When Sc₄PN₃ (Pm3̄m) is calculated with HSE (remark: doubtful: it includes the strain energy of another functional's geometry), the excess enthalpy over a mechanical mixture of Fm3̄m ScN and Fm3̄m ScP is 385.8 meV/atom.